Calculations on ScRh4Ge6 [I-42m, no. 121] with DFT (r2SCAN) yield a reflectance (λ = 450 nm) of 49 %, a reflectance (λ = 550 nm) of 49 %, a reflectance (λ = 633 nm) of 47 % and a reflectance (λ = 650 nm) of 47 %.
With DFT (r2SCAN), we obtain for Zr2AgGa3 [Cm, no. 8] a reflectance (λ = 450 nm) of 50 %, a reflectance (λ = 550 nm) of 49 %, a reflectance (λ = 633 nm) of 50 % and a reflectance (λ = 650 nm) of 51 %.
With DFT (r2SCAN), we obtain for TiPd14Ag [P4/mmm] a reflectance (λ = 450 nm) of 64 %, a reflectance (λ = 550 nm) of 70 %, a reflectance (λ = 633 nm) of 70 % and a reflectance (λ = 650 nm) of 70 %.
With DFT (r2SCAN), we obtain for La2Zn4Ga3Si [P-4m2, no. 115] a reflectance (λ = 450 nm) of 58 %, a reflectance (λ = 550 nm) of 58 %, a reflectance (λ = 633 nm) of 58 % and a reflectance (λ = 650 nm) of 57 %.
With DFT (r2SCAN), we obtain for CoPd4Pt4 [I4/mmm, no. 139] a reflectance (λ = 450 nm) of 67 %, a reflectance (λ = 550 nm) of 70 %, a reflectance (λ = 633 nm) of 71 % and a reflectance (λ = 650 nm) of 72 %.
With r2SCAN+rVV10, we obtain for YbMg2Sb2 [P-3m1, no. 164] a reflectance (λ = 450 nm) of 41 %, a reflectance (λ = 550 nm) of 33 %, a reflectance (λ = 633 nm) of 30 % and a reflectance (λ = 650 nm) of 31 %.
With DFT (r2SCAN), we obtain for Mg2Au3Ga2 [C2/m] a reflectance (λ = 450 nm) of 64 %, a reflectance (λ = 550 nm) of 60 %, a reflectance (λ = 633 nm) of 62 % and a reflectance (λ = 650 nm) of 62 %.
Calculations on tetragonal BaNi2P4 with DFT (r2SCAN) yield a reflectance (λ = 450 nm) of 37 %, a reflectance (λ = 550 nm) of 41 %, a reflectance (λ = 633 nm) of 41 % and a reflectance (λ = 650 nm) of 41 %.
Calculations on Sr2GaBiAs [P21/m, no. 11] with r2SCAN+rVV10 yield a reflectance (λ = 450 nm) of 36 %, a reflectance (λ = 550 nm) of 32 %, a reflectance (λ = 633 nm) of 30 % and a reflectance (λ = 650 nm) of 31 %.
With DFT (r2SCAN), we obtain for CaIrAl2 [Pnma] a reflectance (λ = 450 nm) of 44 %, a reflectance (λ = 550 nm) of 48 %, a reflectance (λ = 633 nm) of 49 % and a reflectance (λ = 650 nm) of 50 %.
Calculations on SrNi2P2 [I4/mmm, no. 139] with DFT (r2SCAN) yield a reflectance (λ = 450 nm) of 30 %, a reflectance (λ = 550 nm) of 40 %, a reflectance (λ = 633 nm) of 52 % and a reflectance (λ = 650 nm) of 55 %.
With DFT (r2SCAN), we obtain for Mn2CrGa [P4/mmm, no. 123] a reflectance (λ = 450 nm) of 46 %, a reflectance (λ = 550 nm) of 50 %, a reflectance (λ = 633 nm) of 53 % and a reflectance (λ = 650 nm) of 54 %.
With DFT (r2SCAN), we obtain for V2Co9Al [P4/mmm, no. 123] a reflectance (λ = 450 nm) of 61 %, a reflectance (λ = 550 nm) of 65 %, a reflectance (λ = 633 nm) of 68 % and a reflectance (λ = 650 nm) of 68 %.
With DFT (r2SCAN), we obtain for CaRh3Zn2 [P6/mmm, no. 191] a reflectance (λ = 450 nm) of 60 %, a reflectance (λ = 550 nm) of 68 %, a reflectance (λ = 633 nm) of 70 % and a reflectance (λ = 650 nm) of 70 %.
Calculations on ZrRhPtGa [I-4m2, no. 119] with DFT (r2SCAN) yield a reflectance (λ = 450 nm) of 52 %, a reflectance (λ = 550 nm) of 57 %, a reflectance (λ = 633 nm) of 55 % and a reflectance (λ = 650 nm) of 54 %.
Calculations on Cr3Fe2Si2 [R3m, no. 160] with DFT (r2SCAN) yield a reflectance (λ = 450 nm) of 56 %, a reflectance (λ = 550 nm) of 58 %, a reflectance (λ = 633 nm) of 57 % and a reflectance (λ = 650 nm) of 57 %.
Calculations on VGeAs [P4/nmm, no. 129] with DFT (r2SCAN) yield a reflectance (λ = 450 nm) of 52 %, a reflectance (λ = 550 nm) of 53 %, a reflectance (λ = 633 nm) of 52 % and a reflectance (λ = 650 nm) of 53 %.
With DFT (r2SCAN), we obtain for Sr3Pd3In [Cmcm] a reflectance (λ = 450 nm) of 40 %, a reflectance (λ = 550 nm) of 49 %, a reflectance (λ = 633 nm) of 55 % and a reflectance (λ = 650 nm) of 56 %.
With DFT (r2SCAN), we obtain for SrAu4In4 [P42/nmc, no. 137] a reflectance (λ = 450 nm) of 67 %, a reflectance (λ = 550 nm) of 68 %, a reflectance (λ = 633 nm) of 69 % and a reflectance (λ = 650 nm) of 70 %.
With DFT (r2SCAN), we obtain for LaB2C2 [P4/mbm, no. 127] a reflectance (λ = 450 nm) of 24 %, a reflectance (λ = 550 nm) of 22 %, a reflectance (λ = 633 nm) of 27 % and a reflectance (λ = 650 nm) of 25 %.
With DFT (r2SCAN), we obtain for Sr2MgTaO6 [Fm-3m] a reflectance (λ = 450 nm) of 8 %, a reflectance (λ = 550 nm) of 5 %, a reflectance (λ = 633 nm) of 3 % and a reflectance (λ = 650 nm) of 3 %.
Calculations on Sc5Pd2Bi [I4/mcm, no. 140] with DFT (r2SCAN) yield a reflectance (λ = 450 nm) of 40 %, a reflectance (λ = 550 nm) of 39 %, a reflectance (λ = 633 nm) of 48 % and a reflectance (λ = 650 nm) of 49 %.
Calculations on LaYIr2Ge4 [Immm, no. 71] with DFT (r2SCAN) yield a reflectance (λ = 450 nm) of 45 %, a reflectance (λ = 550 nm) of 41 %, a reflectance (λ = 633 nm) of 42 % and a reflectance (λ = 650 nm) of 43 %.
Calculations on Y4Ir3 [R-3m, no. 166] with DFT (r2SCAN) yield a reflectance (λ = 450 nm) of 40 %, a reflectance (λ = 550 nm) of 55 %, a reflectance (λ = 633 nm) of 58 % and a reflectance (λ = 650 nm) of 59 %.